Crystal & Space group & Theory & Result \\
\hline
Bi2CdHfO6 & R3 & r²SCAN & nearest-neighbour bond length d(Hf–O) 2.03 Å; nearest-neighbour bond length d(Cd–O) 2.22 Å; nearest-neighbour bond length d(Bi–O) 2.23 Å \\
monoclinic NaLa2AgSe4 & P2/m & r2SCAN+rVV10 & nearest-neighbour bond length d(Ag–Se) 2.96 Å; nearest-neighbour bond length d(La–Se) 2.99 Å; nearest-neighbour bond length d(Na–Se) 2.99 Å \\
monoclinic Rb3TiBr7 & Cm & r2SCAN+rVV10 & nearest-neighbour bond length d(Ti–Br) 2.48 Å; nearest-neighbour bond length d(Rb–Br) 3.35 Å \\
cubic NaAg3TiS4 & P-43m & r²SCAN & nearest-neighbour bond length d(Ti–S) 2.32 Å; nearest-neighbour bond length d(Ag–S) 2.53 Å; nearest-neighbour bond length d(Na–S) 2.90 Å \\
monoclinic SrLaC4 & C2/m & r²SCAN & C–C nearest-neighbor distance 1.27 Å; nearest-neighbour bond length d(La–C) 2.67 Å; nearest-neighbour bond length d(Sr–C) 2.73 Å \\
monoclinic Rb2GaNpBr6 & P2_1/c & r2SCAN+U & nearest-neighbour bond length d(Np–Br) 2.90 Å; nearest-neighbour bond length d(Ga–Br) 3.07 Å; nearest-neighbour bond length d(Rb–Br) 3.45 Å \\
Pu2H5 & I41/amd & r²SCAN & nearest-neighbour bond length d(Pu–H) 2.30 Å; H–H nearest-neighbor distance 2.40 Å \\
ScMg4Zr & Pmmm & r²SCAN & Mg–Mg nearest-neighbor distance 2.87 Å; Sc–Sc nearest-neighbor distance 3.13 Å; Zr–Zr nearest-neighbor distance 3.13 Å \\
triclinic C18H32Cl2N12O4Zn & P-1 & r2SCAN+rVV10 & nearest-neighbour bond length d(O–H) 0.96 Å; nearest-neighbour bond length d(N–H) 1.01 Å; nearest-neighbour bond length d(C–H) 1.07 Å; nearest-neighbour bond length d(C–N) 1.32 Å; nearest-neighbour bond length d(H–Cl) 2.12 Å; nearest-neighbour bond length d(Zn–N) 2.17 Å \\
monoclinic Sr4LaTi5O15 & C2/m & r2SCAN+U & nearest-neighbour bond length d(Ti–O) 1.95 Å; nearest-neighbour bond length d(La–O) 2.71 Å; nearest-neighbour bond length d(Sr–O) 2.74 Å \\
monoclinic TiVS4 & C2/m & r2SCAN+rVV10 & nearest-neighbour bond length d(V–S) 2.37 Å; nearest-neighbour bond length d(Ti–S) 2.40 Å \\
Y2HfIr4Si3 & P-4m2 & r²SCAN & nearest-neighbour bond length d(Ir–Si) 2.39 Å; nearest-neighbour bond length d(Hf–Ir) 2.60 Å; nearest-neighbour bond length d(Y–Si) 3.10 Å \\
ScNi2Ga & P63/mmc & r²SCAN & nearest-neighbour bond length d(Ni–Ga) 2.42 Å; nearest-neighbour bond length d(Sc–Ni) 2.65 Å \\
monoclinic FeCo3B4 & Pm & r²SCAN & B–B nearest-neighbor distance 1.82 Å; nearest-neighbour bond length d(Co–B) 2.07 Å; nearest-neighbour bond length d(Fe–B) 2.10 Å \\
triclinic Hg2RuBr8 & P-1 & r2SCAN+rVV10 & nearest-neighbour bond length d(Ru–Br) 2.47 Å; nearest-neighbour bond length d(Hg–Br) 2.67 Å \\
monoclinic FePd8Cu2 & C2/m & r²SCAN & nearest-neighbour bond length d(Pd–Cu) 2.64 Å; nearest-neighbour bond length d(Fe–Pd) 2.66 Å; Pd–Pd nearest-neighbor distance 2.69 Å \\
monoclinic Hf4GeSb7 & Pm & r²SCAN & nearest-neighbour bond length d(Ge–Sb) 2.78 Å; nearest-neighbour bond length d(Hf–Ge) 2.82 Å; Sb–Sb nearest-neighbor distance 2.91 Å; nearest-neighbour bond length d(Hf–Sb) 2.93 Å \\
monoclinic Y4CuBi & P2_1/m & r²SCAN & nearest-neighbour bond length d(Y–Cu) 2.73 Å; nearest-neighbour bond length d(Y–Bi) 3.18 Å \\
cubic BaLaAl4 & F-43m & r²SCAN & Al–Al nearest-neighbor distance 2.92 Å; nearest-neighbour bond length d(La–Al) 3.43 Å; nearest-neighbour bond length d(Ba–Al) 3.44 Å \\
trigonal ThNiSiH & P3m1 & r²SCAN & nearest-neighbour bond length d(Ni–H) 1.61 Å; nearest-neighbour bond length d(Ni–Si) 2.38 Å; nearest-neighbour bond length d(Th–H) 2.40 Å \\
tetragonal CrFe & P4/nmm & r²SCAN & Cr–Cr nearest-neighbor distance 2.48 Å; Fe–Fe nearest-neighbor distance 2.50 Å \\
tetragonal Zr4CoSi & I422 & r²SCAN & nearest-neighbour bond length d(Co–Si) 2.71 Å; nearest-neighbour bond length d(Zr–Co) 2.78 Å \\
orthorhombic YRhSn & Pnma & r²SCAN & nearest-neighbour bond length d(Rh–Sn) 2.67 Å; nearest-neighbour bond length d(Y–Rh) 3.06 Å \\
B2 TmAu & - & r²SCAN & nearest-neighbour bond length d(Tm–Au) 3.05 Å \\